* InAs (F-43m) with Sn on 1.56% of the In sites (2.8×10²⁰ cm⁻³), periodic array of neutral dopants, at the undoped r2SCAN+rVV10 lattice, no spin-orbit coupling: LAK on r2SCAN geometries (remark: not checked against measurements) free electrons per dopant 1
* an isolated pair of neutral Kr and Te atoms, lowest electronic state found, relative to the separate atoms: scalar-relativistic r2SCAN (remark: not checked against measurements) pair interaction energy at an interatomic distance of 0.3 Å 10980.7 eV, pair interaction energy at an interatomic distance of 0.35 Å 7508.8 eV, pair interaction energy at an interatomic distance of 0.4 Å 5228.5 eV, pair interaction energy at an interatomic distance of 0.45 Å 3700.4 eV, pair interaction energy at an interatomic distance of 0.5 Å 2709.8 eV, pair interaction energy at an interatomic distance of 0.6 Å 1565.0 eV